Calculated properties

zinc-blende GaAs (space group F-43m), -2.4% biaxial strain in the (001) plane / PW91 / min. optical phonon freq. at Γ (imag. as negative) 266.6 cm⁻¹
NiCoRu₂ (space group P-6m2) / PBEsol / min. optical phonon freq. at Γ (imag. as negative) 118.2 cm⁻¹
orthorhombic CrLuO₃ / PBE (remark: not the ground state) / min. optical phonon freq. at Γ (imag. as negative) 67.69 cm⁻¹
AlH₃ (space group R-3c) / LDA / min. optical phonon freq. at Γ (imag. as negative) 272.9 cm⁻¹
Pd₃Ta (space group Pm-3m), fixed TaRh₃ cell / r2SCAN / min. optical phonon freq. at Γ (imag. as negative) 126.6 cm⁻¹
CoRu₂Hf₃As₃ (space group Amm2) / MACE-MPA-0 (machine-learned potential) / min. optical phonon freq. at Γ (imag. as negative) 43.49 cm⁻¹
Si₅C₄Sn (space group R3m) / GFN1-xTB (tight binding) / min. optical phonon freq. at Γ (imag. as negative) 72.60 cm⁻¹
In₂PAs (space group P-4m2), (100) plane strained biaxially by -1% / LDA / min. optical phonon freq. at Γ (imag. as negative) 56.58 cm⁻¹
PbGeO₄ (space group Cmmm) / SevenNet-0 (machine-learned potential) / min. optical phonon freq. at Γ (imag. as negative) 107.8 cm⁻¹
Al₃Rh (space group Pm-3m), uniaxial strain ε = -1% along [111] / PET-OMat-S (machine-learned potential) / min. optical phonon freq. at Γ (imag. as negative) 120.8 cm⁻¹
Ge (space group Ia-3), at 4 GPa / PBE / min. optical phonon freq. at Γ (imag. as negative) 68.52 cm⁻¹
H₂InCrO₄ (space group Pm) / MACE-MPA-0 (machine-learned potential) / min. optical phonon freq. at Γ (imag. as negative) 148.4 cm⁻¹
AlGa₂As₃ (space group P3m1), (0001) plane strained biaxially by +3% / PBEsol+D3(BJ) / min. optical phonon freq. at Γ (imag. as negative) 53.19 cm⁻¹
ZnCdTe₂ (space group R3m), (0001) plane strained biaxially by -2.25% / PBEsol / min. optical phonon freq. at Γ (imag. as negative) 30.63 cm⁻¹
Ga4Al3As7 (space group Cm), Cm order with 48% unlike pairs / GFN1-xTB (tight binding) / min. optical phonon freq. at Γ (imag. as negative) 50.70 cm⁻¹
Zn₇S₄Se₃ (space group R3m) / Stillinger-Weber (force field) / min. optical phonon freq. at Γ (imag. as negative) 33.56 cm⁻¹
Cd2PI (space group R3m), +1.5% biaxial strain in the (0001) plane / PBE+D3(BJ) / min. optical phonon freq. at Γ (imag. as negative) 34.06 cm⁻¹
ZrTiCa₂O₆ (space group P4/mcc) / PBEsol / min. optical phonon freq. at Γ (imag. as negative) -200.9 cm⁻¹
LiBiBr6 (space group R-3) / PET-MAD-S 1.6 (machine-learned potential) / min. optical phonon freq. at Γ (imag. as negative) 35.11 cm⁻¹
Co₃S₄ (space group Fd-3m), (001) plane strained biaxially by +2.25% / PBEsol (remark: doubtful) / min. optical phonon freq. at Γ (imag. as negative) 109.0 cm⁻¹
inverse perovskite InLa₃O / MACE-MPA-0 (machine-learned potential) / min. optical phonon freq. at Γ (imag. as negative) 64.56 cm⁻¹
tetragonal SrTiO3 (space group I4/mcm), +1% uniaxial strain along [001] / PBEsol / min. optical phonon freq. at Γ (imag. as negative) -133.4 cm⁻¹
β-Ge₃N₄ (space group P6₃/m), (0001) plane strained biaxially by +1.5% / PBEsol / min. optical phonon freq. at Γ (imag. as negative) 105.4 cm⁻¹ / average high-frequency dielectric constant 5.304
trigonal Te (space group P3121), +1.5% biaxial strain in the (10-10) plane / PBE / min. optical phonon freq. at Γ (imag. as negative) 77.71 cm⁻¹
RbLaSi4 (space group Pmmm) / PET-OMat-S (machine-learned potential) / min. optical phonon freq. at Γ (imag. as negative) 59.04 cm⁻¹
Cd₂AsCl (space group P3m1), uniaxial strain ε = -2% along [0001] / PBEsol / min. optical phonon freq. at Γ (imag. as negative) 28.55 cm⁻¹
ScNbO4 (space group P-4m2) / PBEsol / min. optical phonon freq. at Γ (imag. as negative) -139.8 cm⁻¹ / average high-frequency dielectric constant 6.862
NbSrO₂Se (space group P4/mmm) / MACE-MPA-0 (machine-learned potential) / min. optical phonon freq. at Γ (imag. as negative) -120.2 cm⁻¹
PCl5 (space group P21/c) / PBE+D3(BJ) / min. optical phonon freq. at Γ (imag. as negative) 11.01 cm⁻¹ / average high-frequency dielectric constant 2.699 / directionally averaged long-wavelength refractive index 1.643 [measured: PCl5 (tetragonal, P4/n): refractive index = 1.674 (single crystal, at 589 nm, in the basal plane)]
hcp Al, +4.5% shear, axes [1-100] and [11-20] / LDA / min. optical phonon freq. at Γ (imag. as negative) 143.8 cm⁻¹
Tl₃SbTe₃ (space group R3m) / PET-MAD-S 1.6 (machine-learned potential) / min. optical phonon freq. at Γ (imag. as negative) 19.66 cm⁻¹
C15 Al₂Sc, at a pressure of 10 GPa / PBE / min. optical phonon freq. at Γ (imag. as negative) 168.5 cm⁻¹